First-principles data

| Crystal | Space group | Functional | Frequency of the lowest Γ-point optical mode (negative values denote imaginary frequencies) [cm^-1] | Mean electronic dielectric constant ε∞ | Long-wavelength index of refraction (isotropic average) |
|---|---|---|---|---|---|
| LiNaTa₂O₆ | Amm2 | GGA-PBEsol | -180.2 | 4.884 | 2.210 |